When TiO2:In,Ta (rutile, 1 In_Ti + 1 Ta_Ti in 16 f.u.) (stress-free Cm structure, most stable atomic arrangement found) is calculated with r²SCAN+rVV10 (remark: not checked against measurements; the rutile cell can't hold a distortion that may lower it), the effective CN of In atoms is 6, the largest indium shift from the ideal position is 0.02 Å, the mean distance between tantalum and its coordinating neighbours is 1.976 Å, the minimum Ta bond distance d_min is 1.938 Å, the effective CN of Ta atoms is 6 and the largest tantalum shift from the ideal position is 0.01 Å.